DFT results

GGA-PBEsol gives the (100) surface of Cd5S3Se2 (I-4m2) (4.2 Å film) an E_vac − E_VBM of 5.75 eV.
r2SCAN+rVV10 gives In_Sn in ZrTi2SnTe8 (P2/m) (1-in-4 replacement) a mean density of states in a window of roughly ±0.4 eV centred on E_F of 0.421 states/eV per atom.
HSE03 predicts that the (101) surface of TlSe (I4/mcm) (5.2 Å film) (remark: doubtful: the cells may differ in a second way, such as a distortion that only some of them made, so their differences needn't come from the stated change) has a calculated band-gap energy of 1.53 eV. In the lab, bulk TlSe (I4/mcm) shows a band gap of 0.74 eV (298 K).
GGA-PBEsol gives V_Ti (q = 0) (site 1 of 2) in ordered Hf0.25Ti0.75N (P4/mmm) (32-site supercell) an average outward displacement of the defect's nearest neighbors of 0.072 angstrom and a maximum host-atom displacement of 0.119 angstrom.
GGA-PBEsol gives the Na2Li4InSb (10-10) surface (R-3m) (5.6 Å thick) a WF of 2.94 eV.
GGA-PBE predicts that the MgSnBi2 (11-20) surface (R3m) (4.8 Å thick) has an average nearest-neighbor distance of 2.864 angstrom, a separation of the film's two opposite outermost atomic planes of 3.556 angstrom and a minimum distance between any two atoms of 2.849 angstrom.
r²SCAN predicts that the BiPO4 (001) surface (Cmcm) (14.4 Å thick) has an E_vac − E_CBM of 3.11 eV.
HSE06@PBE gives a (0001) slab of CaMg2Sb2 (thickness of about 8 Å, with substitution of the outermost Mg by Pb) (remark: doubtful: the step to a band edge, which was taken from another method's bands, may not hold here) an E_vac − E_CBM of 3.05 eV.
GGA-PBE predicts that Mg2GaAl3O8 (R-3m) has an electron effective mass of 0.35 m_0.
PW91 predicts that the D019 WCo3 (0001) surface (8.2 Å thick) (remark: doubtful: it includes the strain energy of another functional's geometry) has a surface energy of 2.69 J/m2.
PBE+D3(BJ) predicts that the (010) surface of Ga2GeSiO7 (Cm) (8.1 Å film) has an E_vac − E_CBM of 5.57 eV.
Vashishta (force field) predicts that the cubic InP (110) surface (F-43m) (16.9 Å thick) has a surface energy of 0.60 J/m2. As measured, it has a surface energy of 0.86 J/m² ((110) face, fracture surface energy).